compound	system	functional	remark	result
V at the Σ3 (111)[1-10] symmetric tilt grain boundary in bcc Mo	one solute atom per 0.69 nm²	RPBE	only its sign in r2SCAN was checked against measurements	Rice-Wang change in the work of separation per solute atom (negative if embrittling) (solute at its most stable site on either fracture surface) -0.03 eV
Ta at the Σ9 (114)[1-10] symmetric tilt grain boundary in fcc Cu	one solute atom per 1.08 nm²	RPBE	only its sign in r2SCAN was checked against measurements	Rice-Wang change in the work of separation per solute atom (negative if embrittling) (solute at its most stable site on either fracture surface) 0.32 eV
Cu at the coincidence boundary between W (001) and TiN (001)	Γ = 1/0.80 atoms/nm², 8:9 interface supercell, twisted by 45°, TiN lattice strained -0.2% and -0.2%	RPBE	the same calculation in r2SCAN missed its lab check; an idealized interface, with no sites tried inside the TiN	Rice-Wang change in the work of separation per solute atom (negative if embrittling) (solute on the TiN fracture surface) 2.67 eV
Mn substituting for Mo at the coincidence interface of tetragonal MoSi2(110) with N-terminated TiN(111)	one solute atom per 0.71 nm², matched at 4:9 surface cells, rotated by 0.1°, TiN strained by 0.9% and 0.6%	DFT (r2SCAN)	this method missed its lab check; an idealized interface, with no sites tried inside the TiN; a lower, rearranged form isn't counted; the host has moments that may be an artifact; the fracture surfaces are metastable	Rice-Wang change in the work of separation per solute atom (negative if embrittling) (solute on the MoSi2 fracture surface) -0.61 eV; change in the work of separation per area (solute on the MoSi2 fracture surface) -0.14 J/m²
P in place of Ti at the coincidence-lattice heterointerface of C54 TiSi$_{2}$(001) and Ru(0001)	interface of 1:3 surface cells with one solute atom in each 0.79 nm², lattices rotated 29.9° relative to each other, Ru strain components 2% and 1.4%, shortest cell edge a and longest c	DFT (r2SCAN)	this method missed its lab check; an idealized interface, with no sites tried inside the Ru; the conductor would break within itself first	Rice-Wang change in the work of separation per solute atom (negative if embrittling) (solute on the Ru fracture surface) -3.36 eV; change in the work of separation per area (solute on the Ru fracture surface) -0.68 J/m²
W at the coincidence heterointerface formed by Ta-terminated trigonal Ta$_{2}$N(0001) and Cu(111)	Γ = 1/0.72 atoms/nm², 13:9 interface supercell, twisted by 13.9°, Ta$_{2}$N lattice strained -1.2% and -1.2%	DFT (r2SCAN)	this method missed its lab check; an idealized interface, with no sites tried inside the Ta2N; the conductor would break within itself first	Rice-Wang change in the work of separation per solute atom (negative if embrittling) (solute on the Cu fracture surface) 0.95 eV; change in the work of separation per area (solute on the Cu fracture surface) 0.21 J/m²
S at the (11-22)[1-100] symmetric tilt grain boundary in hcp Ru	one solute atom per 0.95 nm²	RPBE	only its sign in r2SCAN was checked against measurements	Rice-Wang change in the work of separation per solute atom (negative if embrittling) (solute at its most stable site on either fracture surface) -3.81 eV
Sc at the coincidence interface of Mo(110) with TiN(001)	one solute atom per 0.84 nm², matched at 12:10 surface cells, rotated by 26.2°, TiN strained by -1.9% and -4.1%	DFT (r2SCAN)	this method missed its lab check; an idealized interface, with no sites tried inside the TiN; the fracture surfaces are metastable	Rice-Wang change in the work of separation per solute atom (negative if embrittling) (solute on the Mo fracture surface) -0.69 eV; change in the work of separation per area (solute on the Mo fracture surface) -0.13 J/m²
W replacing Al at the coincidence interface between NiAl(110) and Ru(0001)	interfacial solute density of one atom per 0.93 nm², 8:15 surface cells in coincidence at 30°, ruthenium layer strained by -0.2% and -2.2%	DFT-PBEsol	the same calculation in r2SCAN missed its lab check; an idealized interface, with no sites tried inside the Ru; the conductor would break within itself first	Rice-Wang change in the work of separation per solute atom (negative if embrittling) (solute on the NiAl fracture surface) 0.37 eV
S on a Si site at the Si-terminated NiSi$_{2}$(111)/O-terminated α-quartz SiO$_{2}$(0001) coincidence interface	Γ = 1/0.88 atoms/nm², 7:4 interface supercell, twisted by 19.1°, SiO$_{2}$ lattice strained 2.4% and 2.4%	DFT-PBEsol	the same calculation in r2SCAN missed its lab check; an idealized interface, with no sites tried inside the SiO2; the partner has distorted; the conductor would break within itself first; the bare oxygen-rich face may have a lower form	Rice-Wang change in the work of separation per solute atom (negative if embrittling) (solute on the NiSi2 fracture surface) -1.43 eV
Ti at the coherent Cu(111)–2 ML h-BN interface	Γ = 1/0.66 atoms/nm², 1:1 interface supercell, twisted by 0°, BN lattice strained 0.7% and 0.7%	RPBE+D4	the same calculation in r2SCAN missed its lab check; an idealized interface, with no sites tried inside the BN; its dispersion energy is unsure; its electronic state is unsure	Rice-Wang change in the work of separation per solute atom (negative if embrittling) (solute on the Cu fracture surface) 0.07 eV
Ru on the Sc site at the Σ11 (113)[1-10] symmetric tilt grain boundary in L1_2 Al$_{3}$Sc	one solute per 1.11 nm² of boundary area	RPBE	not checked against measurements	Rice-Wang change in the work of separation per solute atom (negative if embrittling) (solute at its most stable site on either fracture surface) 0.01 eV
interstitial N at the coincidence interface of Pnma NiSi(010) with Ta-terminated WC-type TaN(0001)	Γ = 1/1.42 atoms/nm², 5:19 interface supercell, twisted by 7.4°, TaN lattice strained 3.5% and -3%	DFT-PBEsol	the same calculation in r2SCAN missed its lab check; an idealized interface, with no sites tried inside the TaN; the conductor would break within itself first	Rice-Wang change in the work of separation per solute atom (negative if embrittling) (solute on the NiSi fracture surface) 0.26 eV
interstitial F at the coincidence interface of tetragonal MoSi2(110) with O-terminated α-quartz SiO2(0001)	Γ = 1/1.59 atoms/nm², 9:7 interface supercell, twisted by 19°, SiO$_{2}$ lattice strained 4.4% and 4%	DFT-PBEsol	the same calculation in r2SCAN missed its lab check; an idealized interface, with no sites tried inside the SiO2; the partner has distorted; on the faces it's nearly two separate defects; the conductor would break within itself first; the fracture surfaces are metastable; the bare oxygen-rich face may have a lower form	Rice-Wang change in the work of separation per solute atom (negative if embrittling) (solute on the MoSi2 fracture surface) -0.22 eV
Sn at the bcc W Σ5 (310)[001] symmetric tilt GB	one solute per 0.79 nm² of boundary area	DFT-PBEsol	only its sign in r2SCAN was checked against measurements	Rice-Wang change in the work of separation per solute atom (negative if embrittling) (solute at its most stable site on either fracture surface) -2.86 eV
Cu substituting for Mo at the coincidence interface of tetragonal MoSi2(110) with N-terminated wurtzite AlN(000-1)	one solute atom per 0.71 nm², matched at 4:9 surface cells, rotated by 0.1°, AlN strained by -2.8% and -3.1%	DFT-PBEsol	the same calculation in r2SCAN missed its lab check; an idealized interface, with no sites tried inside the AlN; may depend strongly on the coverage; the conductor would break within itself first; the fracture surfaces are metastable; includes a transfer of charge that parted faces wouldn't have	Rice-Wang change in the work of separation per solute atom (negative if embrittling) (solute on the AlN fracture surface) -2.14 eV